Simulation summary

r2SCAN+rVV10 predicts that AsAu2PZr (space group P2_1/m) has a mass density of 11.08 g/cm^3, an energy relative to competing phases of 47 meV atom⁻¹, an E_coh of 4.63 eV/atom and a total density of states (TDOS) at EF of 0.25 per eV per atom.
r2SCAN meta-GGA gives GaN5Y4 (space group R-3m) a mass density of 5.40 g/cm^3, an energy relative to competing phases of 259 meV atom⁻¹ and an E_coh of 5.77 eV/atom.
r2SCAN meta-GGA predicts that LaIn2 (space group Imma) has a mass density of 7.17 g/cm^3, an energy relative to competing phases of -14 meV atom⁻¹, an E_coh of 3.58 eV/atom and a total density of states (TDOS) at EF of 0.43 per eV per atom.
r2SCAN meta-GGA predicts that GaHf3N5 (space group P21/m) has a mass density of 9.85 g/cm^3, an energy relative to competing phases of 56 meV atom⁻¹ and an E_coh of 6.64 eV/atom.
r2SCAN+rVV10 predicts that Co2RuSb4 (space group P2_1/c) has a mass density of 8.90 g/cm^3, an energy relative to competing phases of 80 meV atom⁻¹, an E_coh of 4.08 eV/atom and a total density of states (TDOS) at EF of 0.43 per eV per atom.
r2SCAN meta-GGA gives Sc2SiTi (space group I4/mmm) a mass density of 3.69 g/cm^3, an energy relative to competing phases of 228 meV atom⁻¹, an E_coh of 4.68 eV/atom and a total density of states (TDOS) at EF of 0.74 per eV per atom.
r2SCAN+rVV10 gives NbSe4Sn (space group P312) a mass density of 5.72 g/cm^3, an energy relative to competing phases of 29 meV atom⁻¹, an E_coh of 4.20 eV/atom and a total density of states (TDOS) at EF of 0.11 per eV per atom.
r2SCAN meta-GGA gives InSi3N5 (space group Pna21) a mass density of 4.25 g/cm^3, an energy relative to competing phases of 33 meV atom⁻¹ and an E_coh of 5.47 eV/atom.
r2SCAN+rVV10 gives As3Mn3Mo (space group P-1) a mass density of 6.92 g/cm^3, an energy relative to competing phases of 25 meV atom⁻¹, an E_coh of 4.02 eV/atom and a total density of states (TDOS) at EF of 0.36 per eV per atom.
r2SCAN meta-GGA predicts that CaHg2O3 (space group C2) has a mass density of 8.03 g/cm^3, an energy relative to competing phases of 6 meV atom⁻¹ and an E_coh of 3.33 eV/atom.
r2SCAN meta-GGA predicts that Gd3In5O12 (space group P-3m1) has a mass density of 7.16 g/cm^3, an energy relative to competing phases of 122 meV atom⁻¹ and an E_coh of 5.34 eV/atom.
r2SCAN meta-GGA gives In5O4Sc (space group P2/m) a mass density of 6.44 g/cm^3, an energy relative to competing phases of 65 meV atom⁻¹, an E_coh of 4.41 eV/atom and a total density of states (TDOS) at EF of 0.16 per eV per atom.
r2SCAN meta-GGA predicts that As3Sc3Sr (space group P4/mmm) has a mass density of 4.25 g/cm^3, an energy relative to competing phases of 56 meV atom⁻¹, an E_coh of 4.57 eV/atom and a total density of states (TDOS) at EF of 0.16 per eV per atom.
r2SCAN meta-GGA gives Fe4NNi4 (space group I4/mmm) a mass density of 8.15 g/cm^3, an energy relative to competing phases of 78 meV atom⁻¹, an E_coh of 4.72 eV/atom and a total density of states (TDOS) at EF of 0.56 per eV per atom.
r2SCAN+rVV10 predicts that NbPd3Te3 (space group P2_1/m) has a mass density of 8.63 g/cm^3, an energy relative to competing phases of 90 meV atom⁻¹, an E_coh of 4.32 eV/atom and a total density of states (TDOS) at EF of 0.39 per eV per atom.
r2SCAN meta-GGA gives Tl2Ba2GeSe5 (space group P-1) a mass density of 5.96 g/cm^3, an energy relative to competing phases of 8 meV atom⁻¹ and an E_coh of 3.72 eV/atom.
r2SCAN+U+rVV10 gives O2SnTi (space group P2/m) a mass density of 5.59 g/cm^3, an energy relative to competing phases of 52 meV atom⁻¹ and a total density of states (TDOS) at EF of 0.16 per eV per atom.
r2SCAN meta-GGA gives EuS6Ta2 (space group P2_1/c) a mass density of 5.65 g/cm^3, an energy relative to competing phases of 5 meV atom⁻¹, an E_coh of 5.38 eV/atom and a total density of states (TDOS) at EF of 0.47 per eV per atom.
r2SCAN meta-GGA predicts that Cu2InLaO5 (space group Pna2_1) has a mass density of 6.32 g/cm^3, an energy relative to competing phases of 65 meV atom⁻¹ and an E_coh of 4.98 eV/atom.
r2SCAN meta-GGA gives GaLaMo (space group Pmma) a mass density of 7.04 g/cm^3, an energy relative to competing phases of 41 meV atom⁻¹, an E_coh of 4.55 eV/atom and a total density of states (TDOS) at EF of 0.54 per eV per atom.
r2SCAN meta-GGA gives HfNbCu2 (space group P-1) a mass density of 10.65 g/cm^3, an energy relative to competing phases of 57 meV atom⁻¹, an E_coh of 5.22 eV/atom and a total density of states (TDOS) at EF of 0.87 per eV per atom.
r2SCAN meta-GGA predicts that CFeHoMnP (space group C2/m) has a mass density of 8.00 g/cm^3, an energy relative to competing phases of 103 meV atom⁻¹ and a total density of states (TDOS) at EF of 0.42 per eV per atom.
r2SCAN meta-GGA gives Cs4Ge8Sn (space group I4mm) a mass density of 4.07 g/cm^3, an energy relative to competing phases of 39 meV atom⁻¹ and an E_coh of 3.03 eV/atom.
r2SCAN meta-GGA gives CuNi3 (space group P6_3/mmc) a mass density of 9.27 g/cm^3, an energy relative to competing phases of 67 meV atom⁻¹, an E_coh of 4.40 eV/atom and a total density of states (TDOS) at EF of 0.76 per eV per atom.
r2SCAN+U gives F4PtTi (space group P2_1/c) a mass density of 6.57 g/cm^3, an energy relative to competing phases of 88 meV atom⁻¹ and a total density of states (TDOS) at EF of 0.33 per eV per atom.
HSE06 hybrid DFT gives ClK15O24Zr8 (space group P1) a mass density of 3.29 g/cm^3 and an energy relative to competing phases of 69 meV atom⁻¹.
r2SCAN+rVV10 predicts that CuO6SbTi2 (space group Cmmm) has a mass density of 5.60 g/cm^3, an energy relative to competing phases of 196 meV atom⁻¹, an E_coh of 5.69 eV/atom and a total density of states (TDOS) at EF of 0.19 per eV per atom.
r2SCAN+rVV10 gives HgIn4Se9Zn2 (space group C2) a mass density of 5.79 g/cm^3, an energy relative to competing phases of 11 meV atom⁻¹ and an E_coh of 3.11 eV/atom.
r2SCAN+rVV10 gives CoAlCrBSe6 (space group P-1) a mass density of 5.00 g/cm^3, an energy relative to competing phases of 139 meV atom⁻¹ and an E_coh of 3.98 eV/atom.
r2SCAN meta-GGA gives Hf2NbO6 (space group P21/c) a mass density of 8.90 g/cm^3, an energy relative to competing phases of 23 meV atom⁻¹ and an E_coh of 7.46 eV/atom.
r2SCAN meta-GGA predicts that B4CO6Si (space group F-43m) has a mass density of 3.35 g/cm^3, an energy relative to competing phases of 48 meV atom⁻¹ and an E_coh of 6.65 eV/atom.
r2SCAN meta-GGA predicts that CoN4VY2 (space group P2_1/c) (no spin) has a mass density of 5.98 g/cm^3, an E_coh of 5.80 eV/atom and a total density of states (TDOS) at EF of 0.507 per eV per atom.